ordered MgS₀.₅Se₀.₅ in R3m was studied in rSCAN (remark: doubtful), where its reciprocal of the direction-averaged inverse hole effective mass equals 0.628 mₑ.